First-principles data

- hexagonal La2O3 (space group P-3m1), Y on La's site next to interstitial H, charge -1: r2SCAN 2-atom average of the La net atomic charge (Bader) at 5.4 Å from the defect center 2.08 e, Bader effective charge of an individual La atom at a distance of 6.1 Å from the defect center 2.08 e, Bader effective charge of an individual La atom at a distance of 6.2 Å from the defect center 2.08 e